{"formula": "rhombohedral TaSiC2", "sg": "R3m, no. 160", "xc": "DFT-PBEsol", "near-Fermi-level density of states (DOS, window half-width ≈ 0.2 eV) [states/eV per atom]": 0.386, "Fermi-surface average of vF [10⁵ m/s]": 3.715}
{"formula": "orthorhombic TlBiW2O6 (thallium bismuth tungsten oxide)", "sg": "Pmm2, no. 25", "xc": "DFT-PBEsol", "near-Fermi-level density of states (DOS, window half-width ≈ 0.2 eV) [states/eV per atom]": 0.409}
{"formula": "tetragonal Mn2ZnAl intermetallic", "sg": "P4/mmm, no. 123", "case": "-0.8% uniaxial deformation along [001]", "xc": "DFT-PBE", "near-Fermi-level density of states (DOS, window half-width ≈ 0.2 eV) [states/eV per atom]": 0.683, "Fermi-surface average of vF [10⁵ m/s]": 3.676, "spin polarisation in the vicinity of the Fermi level [%]": -48.36, "maximum spin magnetic moment on a single atom [μB]": 2.543}
{"formula": "anti-NiAs-type NbN", "xc": "DFT (LDA)", "near-Fermi-level density of states (DOS, window half-width ≈ 0.2 eV) [states/eV per atom]": 0.200, "Fermi-surface average of vF [10⁵ m/s]": 4.815}
{"formula": "Ge2Si", "sg": "Fm-3m", "xc": "DFT (LDA)", "near-Fermi-level density of states (DOS, window half-width ≈ 0.2 eV) [states/eV per atom]": 0.485, "Fermi-surface average of vF [10⁵ m/s]": 11.95}
{"formula": "CuIn2SnO6", "sg": "P-6m2", "case": "+1% biaxial strain in the (0001) plane", "xc": "DFT-r2SCAN", "near-Fermi-level density of states (DOS, window half-width ≈ 0.2 eV) [states/eV per atom]": 0.088, "spin polarisation in the vicinity of the Fermi level [%]": -53.08, "maximum spin magnetic moment on a single atom [μB]": 0.703, "elastic strain energy [meV per atom]": 1.708, "average in-plane stress (tensile positive) [GPa]": 2.403}
{"formula": "layered perovskite Sr2MoO4", "sg": "I4/mmm, no. 139", "xc": "DFT-r2SCAN", "near-Fermi-level density of states (DOS, window half-width ≈ 0.2 eV) [states/eV per atom]": 0.330}
{"formula": "rhombohedral Sn2Pb2CGe3", "sg": "R3m, no. 160", "xc": "DFT-PBEsol", "near-Fermi-level density of states (DOS, window half-width ≈ 0.2 eV) [states/eV per atom]": 0.190}